Calculated properties

r²SCAN+SOC run on Hf4RhAg (space group P4/mmm) finished: electronic density of states near the Fermi level (within about 0.4 eV) = 0.558 states/eV per atom
HSE06 run on SrPtSiGe2 (space group Fmm2) finished: electronic density of states near the Fermi level (within about 0.4 eV) = 0.276 states/eV per atom, formation energy referenced to the I4mm phases of SrPtGe3 and SrPtSi3 = 9.702 meV per atom